compound, case, theory, Hirshfeld partial charge on each lithium atom [e], Hirshfeld partial charge on each iodine atom [e], per-atom Li Hirshfeld spin population, per-atom I Hirshfeld spin population
gaseous [(LiI)2]⁺, "doublet, rearranged, cation of: lithium iodide dimer", ωB97X-D3(BJ), 0.52, -0.02, 0.01, 0.49